DFT results

r2SCAN shifted to the HSE06 gap run on Li6BrCl5 (space group C2/m) finished: photon energy at which the direct absorption coefficient reaches 1 μm⁻¹ = 7.32 eV, theoretical absorption onset relative to the band gap = 0.13 eV, photon energy at which the direct absorption coefficient reaches 10 μm⁻¹ = 7.82 eV, α at 589 nm (direct transitions only) = 0.00 per μm, theoretical maximum power conversion efficiency of a 0.5 μm thick solar cell from direct absorption = 0.0 %
r2SCAN run on La6RuAu2 (space group P2_1/c) finished: ⟨q_Bader⟩(La) = 0.95 e, ⟨q_Bader⟩(Ru) = -1.80 e, ⟨q_Bader⟩(Au) = -1.96 e
r2SCAN run on Y2FeAl4Ge2 (space group I4/mmm) (remark: metallic, and in good metals electrons carry most of the heat) finished: Pugh's ratio B/G = 1.41, speed of sound (longitudinal) = 6.08 km/s, transverse acoustic velocity = 3.67 km/s, average sound velocity = 4.06 km/s, θ_Debye = 456 K, minimum phonon thermal conductivity = 1.1 W/(m·K)
r2SCAN+U run on BiMn2O2(PO4) (space group Pnma) finished: 44 component of the elastic stiffness tensor in Voigt notation = 42.8 GPa, 55 component of the elastic stiffness tensor in Voigt notation = 28.8 GPa, 66 component of the elastic stiffness tensor in Voigt notation = 24.8 GPa
r2SCAN run on TiCoIn (space group P-62m) finished: ⟨q_Bader⟩(Ti) = 1.27 e, ⟨q_Bader⟩(Co) = -0.99 e, ⟨q_Bader⟩(In) = -0.29 e
r2SCAN run on Sr2Au3Al (space group Fmmm) finished: volume = 25.7 Å3/atom
r2SCAN+rVV10 run on La8Sb4AsTe3 (space group R-3m) finished: La 5d PDOS per atom integrated over occupied states = 2.0, La 4f PDOS per atom integrated over occupied states = 0.2, barycentre of the filled part of the La 4f band referenced to the Fermi energy = -2.00 eV, Sb 5s PDOS per atom integrated over occupied states = 1.5, barycentre of the filled part of the Sb 5s band referenced to the Fermi energy = -9.17 eV, Sb 5p PDOS per atom integrated over occupied states = 3.7
HSE06 run on Ba2Mg2As2O (space group C2/m) finished: theoretical minimum vertical gap between the valence and conduction bands = 1.89 eV, theoretical SOC-corrected band gap = 1.85 eV
r2SCAN run on BaNi2Al3 (space group Cmcm) finished: principal component of the electric field gradient at the barium site = -14.5 ×10²¹ V/m², Ba-site field-gradient asymmetry parameter = 0.54, magnitude of e²qQ/h at the Ba site = 82.7 MHz, highest ν_NQR(Ba) = 43.3 MHz, principal component of the electric field gradient at the nickel site = -2.05 ×10²¹ V/m², Ni-site field-gradient asymmetry parameter = 0.67
r2SCAN+rVV10 run on C15H15F3O (space group P2_1) finished: average QTAIM atomic volume of C = 9.8 Å³, average QTAIM atomic volume of H = 6.6 Å³, average QTAIM atomic volume of O = 14.3 Å³, average QTAIM atomic volume of F = 15.4 Å³
r2SCAN+rVV10 run on Rb2TcBr5F (space group I4mm) finished: effective mass of electrons in the (001) plane = 9.2 m₀
r2SCAN+U run on Na3Ca2MoO6 (space group C2/m) finished: magnetic moment = 0.00 μB per atom
r2SCAN run on Y2ScAl (space group P4/mmm) finished: orbital-resolved DOS at E_F for Y 4d (eV⁻¹ per Y atom) = 0.94, orbital-resolved DOS at E_F for Sc 3d (eV⁻¹ per Sc atom) = 0.92, orbital-resolved DOS at E_F for Al 3p (eV⁻¹ per Al atom) = 0.14
r2SCAN+U+rVV10 run on CsRbV2Cl8 (space group R-3) finished: magnitude of e²qQ/h at the Rb site = 2.50 MHz, highest ν_NQR(Rb) = 1.25 MHz, principal component of the electric field gradient at the vanadium site = 0.177 ×10²¹ V/m², V-site field-gradient asymmetry parameter = 0.00, magnitude of e²qQ/h at the V site = 0.223 MHz, highest ν_NQR(V) = 0.048 MHz
r2SCAN run on V2NiGe (space group P4/mmm) finished: 11 component of the elastic stiffness tensor in Voigt notation = 181 GPa, 12 component of the elastic stiffness tensor in Voigt notation = 183 GPa, 13 component of the elastic stiffness tensor in Voigt notation = 127 GPa, 33 component of the elastic stiffness tensor in Voigt notation = 316 GPa, 44 component of the elastic stiffness tensor in Voigt notation = 117 GPa, 66 component of the elastic stiffness tensor in Voigt notation = 114 GPa
r2SCAN+rVV10 run on K2PbBi2 (space group C2/m) finished: average QTAIM atomic volume of K = 24.0 Å³, average QTAIM atomic volume of Pb = 39.6 Å³, average QTAIM atomic volume of Bi = 50.6 Å³